First-principles data

r2SCAN+rVV10 run on C13H18N2O (P2_1, monoclinic) finished: electron band mass = 9.60 m₀
r²SCAN run on CuSbBO5 (C2/c, monoclinic) finished: electron band mass = 14.00 m₀
r²SCAN run on SrNb2O6 (P-31m) finished: electron band mass = 5.10 m₀
r²SCAN run on ZnCs2Ge2O6 (C222_1, orthorhombic) finished: electron band mass = 0.40 m₀
r2SCAN+U run on FeBi25O40 (P23, cubic) finished: electron band mass = 23.00 m₀
r²SCAN run on CdLaSbO (P4/nmm, tetragonal) finished: electron band mass = 1.10 m₀
r²SCAN run on SnLa2O5 (Pnma, orthorhombic) finished: electron band mass = 0.50 m₀
r2SCAN+rVV10 run on Cs2YP2S7 (C2) finished: electron band mass = 1.10 m₀